Calculated properties

TaTiSi2 (R-3m), biaxial ε_∥ = -1%, (0001) plane / GGA-PBEsol / ε_⊥ (normal to the (0001) plane): 1.561 %
Sc6InN7 (R-3m), biaxial ε_∥ = +1.5%, (0001) plane / GGA-PBEsol / ε_⊥ (normal to the (0001) plane): -0.723 %